DFT results

4H-SiC (P6$_{3}$mc), vacancy–phosphorus complex (VSi–PC), C at the h site, Si at the k site, total moment 1 μB for q = -2 and 0 μB for q = -3, metastable geometry for q = -3 / HSE06 hybrid DFT (remark: the same atoms are lower as another defect; such barriers missed their lab check, and real ones can be far lower) / classical electron capture barrier at charge -2 from the configuration coordinate diagram: 0.00 eV / activation barrier for capture of an electron at charge -2, Marcus model: 0.00 eV